1. Cu<sub>2</sub>InF<sub>6</sub> (C2/m, #12): r2SCAN meta-GGA E<sub>f</sub> -2.05 eV atom⁻¹
2. CuRu<sub>2</sub>O<sub>6</sub> (C2, #5): r²SCAN+U distance between the nearest ruthenium and oxygen atoms 1.89 angstrom, distance between the nearest copper and oxygen atoms 1.93 angstrom